Compound & Case & Functional & Remark & Shortest edge of the pseudocubic cell [Å] & Middle edge of the pseudocubic cell [Å] & Longest edge of the pseudocubic cell [Å] \\
\hline
polar orthorhombic (Pca21) HfO2 with Lu on 6.25% of the cation sites and compensating vacancies on 1.56% of the O sites & clamped to the polar phase's (111) plane at -2% biaxial strain, in its own lowest orientation, one quasi-random Hf30Lu2O63 cell & DFT-LDA & not checked against measurements & 4.961 & 4.991 & 5.141 \\